First-principles data

| compound | symmetry | theory | remark | result | experimental value |
|---|---|---|---|---|---|
| P63/mmc Ti2AlN(0001) on Fm-3m YB12(111) | - | r²SCAN+rVV10 | - | interfacial work of separation 8.72 J/m^2; shortest nearest-neighbor distance across the interface 2.36 Å; work function difference (film minus the substrate) -1.26 eV | - |
| Ge(110) [Fd-3m] with a Na2S5(110) [Pnma] overlayer | - | r²SCAN+rVV10 with HSE06 band edges | - | Ev(film) - Ev(substrate) -1.33 eV; Ec(film) - Ec(substrate) 0.783 eV | - |
| BaBr2(101) [Pnma]/Si(110) [Fd-3m], coincidence cell 2 | - | r²SCAN+rVV10 | - | interfacial work of separation 0.535 J/m^2; shortest nearest-neighbor distance across the interface 2.39 Å; interface dipole barrier -0.484 eV | - |
| ordered Ge0.125Si0.875 | R3m | HSE06 hybrid DFT | - | computed Eg (direct) 1.99 eV; computed fundamental gap including spin–orbit effects 1.04 eV | - |
| Li(110) [Im-3m]/Y2C3(110) [I-43d] | - | r²SCAN+rVV10 | - | interfacial work of separation 1.60 J/m^2; shortest nearest-neighbor distance across the interface 2.10 Å; work function difference (film minus the substrate) 0.636 eV | - |
| P63/mmc Mg(0001) on F-43m BAs(110) | - | r²SCAN+rVV10 with HSE06 band edges | this method failed a lab check: a barrier's change between two metals on one substrate | n-type Schottky barrier 1.27 eV; p-type Schottky barrier 0.487 eV | - |
| Pnma SrZnO2(001) on P63mc ZnO(11-20), fit 3 | - | r²SCAN+rVV10 with HSE06 band edges | - | Ev(film) - Ev(substrate) -0.285 eV; Ec(film) - Ec(substrate) 1.05 eV | - |
| ThGe(100) [Fm-3m]/W(110) [Im-3m] | - | r²SCAN+rVV10 | - | interfacial work of separation 3.41 J/m^2; shortest nearest-neighbor distance across the interface 2.55 Å; work function difference (film minus the substrate) -1.11 eV | - |
| PbO/phosphorene vdW heterojunction | - | r²SCAN+rVV10 with HSE06 band edges | - | Ec(top layer) - Ec(bottom layer) 1.81 eV | - |
| Cu(111) [Fm-3m] contact on GaSe(0001) [P-6m2] | - | r²SCAN+rVV10 with HSE06 band edges | this method failed a lab check: a barrier's change between two metals on one substrate | n-type Schottky barrier 0.445 eV; p-type Schottky barrier 1.34 eV | Cu on GaSe: Schottky barrier for holes = 0.68 eV (single crystal, internal photoemission) |
| MgAg(110) [Pm-3m]/CdTe(110) [F-43m] | - | r²SCAN+rVV10 | - | shortest nearest-neighbor distance across the interface 2.76 Å; interface dipole barrier -0.224 eV | - |
| InxGa1−xAs (x = 0.9375)/GaSb on a (110) GaSb substrate | - | HSE06 + SOC | - | Ec(second layer) - Ec(first layer) 0.955 eV; Ev(first layer) - Ev(second layer) -0.575 eV; computed band gap of the first layer 0.214 eV; computed band gap of the second layer 0.593 eV | - |
| Sc(0001) on Sc2O3(110) (bixbyite structure) | - | r²SCAN+rVV10 | - | interface spacing 1.09 Å | - |
| Au(001) on YF3(001) (β-YF3 structure) | - | r²SCAN+rVV10 with HSE06 band edges | - | n-type Schottky barrier 5.22 eV | - |
| Y2GeO5(20-1) [C2/c] with a CsS(010) [Immm] overlayer | - | r²SCAN+rVV10 with HSE06 band edges | - | Ev(film) - Ev(substrate) 3.09 eV; Ec(film) - Ec(substrate) -0.0651 eV | - |
| Fm-3m NaCl(100) on Fd-3m C(100) | - | r²SCAN+rVV10 | - | shortest nearest-neighbor distance across the interface 2.58 Å | - |